Computed values

## amorphous indium-gallium oxide (2:1 In:Ga), O atom (bonded to 3 In and 1 Ga; 2.66 Å from the defect) at interstitial H (charge -1; as H on metal; nearest metals Ga at 1.6 Å, In at 2.5 Å, In at 2.8 Å, In at 3.0 Å and Ga at 3.2 Å)
HSE06 on r²SCAN geometries results
remark: such values missed their lab check; a learned potential made the glass; usually not the lowest form at this charge
¹⁷O quadrupolar coupling constant C_Q: 2.14 MHz

## amorphous indium gallium zinc oxide with an atomic ratio of In:Ga:Zn = 1:1:4, O atom (bonded to 1 Ga and 3 Zn; 3.46 Å from the defect) at an O vacancy with one H 4.2 Å away (charge -1; as H on metal; the missing O was bonded to 4 Zn; the metals nearest to the vacant site are Zn at 1.5 Å, Zn at 1.7 Å, In at 2.1 Å, Zn at 2.7 Å and Zn at 3.3 Å)
LAK on r²SCAN geometries results
remark: such values missed their lab check; a learned potential made the glass; it may ionize in a larger cell; metals trap two of the electrons, and in HSE06 such forms are almost never as stable as charge +1
¹⁷O quadrupolar coupling constant C_Q: 2.19 MHz

## amorphous indium gallium zinc oxide with an atomic ratio of In:Ga:Zn = 2:3:1, O atom (bonded to 2 Ga and 1 Zn; 2.88 Å from the defect) at an O vacancy (charge +2; the missing O was bonded to 1 In and 2 Ga; nearest metals In at 1.9 Å, Ga at 2.5 Å, Ga at 2.6 Å, Ga at 3.0 Å and Ga at 3.3 Å)
r2SCAN meta-GGA results
remark: such values missed their lab check; a learned potential made the glass
¹⁷O quadrupolar coupling constant C_Q: 5.03 MHz
asymmetry ηQ of the quadrupole coupling tensor: 0.38

## amorphous indium-gallium oxide (3:1 In:Ga), O atom (bonded to 4 In; 3.50 Å from the defect) at an O vacancy holding two H (charge +2; as one H on metal and a hydroxyl; the missing O was bonded to 2 In and 2 Ga; nearest metals Ga at 1.8 Å, In at 2.4 Å, Ga at 2.4 Å, In at 2.4 Å and Ga at 3.4 Å)
r2SCAN meta-GGA results
remark: such values missed their lab check; a learned potential made the glass
¹⁷O quadrupolar coupling constant C_Q: 3.60 MHz
asymmetry ηQ of the quadrupole coupling tensor: 0.44

## amorphous Ga-Zn oxide (Ga:Zn = 1:2), O atom (neighbours Ga at 1.81 Å (which has 3 O), Ga at 1.85 Å (4 O), Zn at 1.92 Å (3 O); 2.54 Å from the defect) at an O vacancy (charge 0; the missing O was bonded to 3 Ga and 1 Zn; nearest metals Ga at 1.6 Å, Ga at 1.7 Å, Ga at 2.1 Å, Zn at 2.4 Å and Ga at 3.1 Å)
HSE06 on r²SCAN geometries results
remark: such values missed their lab check; a learned potential made the glass
¹⁷O quadrupolar coupling constant C_Q: 6.13 MHz
asymmetry ηQ of the quadrupole coupling tensor: 0.31

## amorphous indium gallium zinc oxide with an atomic ratio of In:Ga:Zn = 2:1:3, O atom (bonded to 2 In and 1 Zn at 1.89 to 2.10 Å), defect-free, quenched sample 7
LAK on r²SCAN geometries results
remark: such values missed their lab check; a learned potential made the glass
¹⁷O quadrupolar coupling constant C_Q: 4.04 MHz

## amorphous gallium-zinc oxide (2:1 Ga:Zn), O atom (bonded to 2 Ga and 2 Zn; to 2 Ga and 1 Zn without the defect; 3.47 Å from the defect) at interstitial H (charge +1; as a hydroxyl; nearest metals Ga at 2.3 Å, Ga at 2.4 Å, Ga at 2.6 Å, Zn at 2.6 Å and Zn at 3.0 Å)
r2SCAN meta-GGA results
remark: such values missed their lab check; a learned potential made the glass
¹⁷O quadrupolar coupling constant C_Q: -3.14 MHz
asymmetry ηQ of the quadrupole coupling tensor: 0.63

## amorphous In-Ga-Zn oxide (In:Ga:Zn = 10:1:1), O atom (bonded to 4 In; 3.99 Å from the defect) at an O vacancy (charge +2; the missing O was bonded to 4 In; nearest metals In at 2.1 Å, In at 2.2 Å, In at 2.5 Å, In at 2.7 Å and In at 3.0 Å)
HSE06 on r²SCAN geometries results
remark: such values missed their lab check; a learned potential made the glass; includes a lasting rearrangement of the glass
¹⁷O quadrupolar coupling constant C_Q: 3.30 MHz

## amorphous In-Ga oxide (In:Ga = 1:2), O atom (bonded to 1 In and 2 Ga; 3.08 Å from the defect) at an O vacancy holding one H (charge +1; as H on metal; the missing O was bonded to 2 Ga; nearest metals Ga at 1.8 Å, Ga at 2.0 Å, Ga at 2.7 Å, In at 3.3 Å and In at 3.6 Å)
HSE06 on r²SCAN geometries results
remark: such values missed their lab check; a learned potential made the glass
¹⁷O quadrupolar coupling constant C_Q: 5.55 MHz

## amorphous indium gallium zinc oxide with an atomic ratio of In:Ga:Zn = 3:2:1, O atom (bonded to 2 In and 1 Zn; 2.95 Å from the defect) at an O vacancy holding one H (charge -1; as H on metal; the missing O was bonded to 3 In; nearest metals In at 1.9 Å, In at 2.0 Å, In at 2.4 Å, In at 3.0 Å and Ga at 3.5 Å)
HSE06 on r²SCAN geometries results
remark: such values missed their lab check; a learned potential made the glass; metals trap two of the electrons, and in HSE06 such forms are almost never as stable as charge +1
¹⁷O quadrupolar coupling constant C_Q: 4.63 MHz

## amorphous In-Zn oxide (In:Zn = 1:5), O atom (bonded to 1 In and 2 Zn; to 1 In and 3 Zn without the defect; 1.73 Å from the defect) at interstitial H (charge +1; as a hydroxyl; nearest metals Zn at 2.2 Å, Zn at 2.4 Å, Zn at 2.6 Å, Zn at 2.7 Å and In at 2.8 Å)
HSE06 on r²SCAN geometries results
remark: such values missed their lab check; a learned potential made the glass
¹⁷O quadrupolar coupling constant C_Q: 3.54 MHz

## amorphous indium gallium zinc oxide with an atomic ratio of In:Ga:Zn = 2:1:2, O atom (bonded to 2 In and 1 Zn at 1.91 to 2.06 Å), defect-free, quenched sample 5
r²SCAN with semicore states results
remark: such values missed their lab check; a learned potential made the glass
¹⁷O quadrupolar coupling constant C_Q: 4.88 MHz